Simulation summary

- monoclinic GePb₃Si₃Sn (Cm, No. 8): r2SCAN (remark: doubtful: the cell and its end members may not have kept one structure) enthalpy of mixing ΔH_mix from the P4̄2m end members SnGeSi₆ and SnGePb₆ 168.7 meV/atom
- orthorhombic GePb₅SiSn (P222, No. 16): PBEsol (remark: doubtful: the cell and its end members may not have kept one structure) enthalpy of mixing ΔH_mix from the P4̄2m end members SnGeSi₆ and SnGePb₆ 84.39 meV/atom
- monoclinic GePbSi₅Sn (Cm, No. 8): PET-OMAD-S (machine-learned potential) (remark: doubtful: the cell and its end members may not have kept one structure) enthalpy of mixing ΔH_mix from the P4̄2m end members SnGeSi₆ and SnGePb₆ 95.79 meV/atom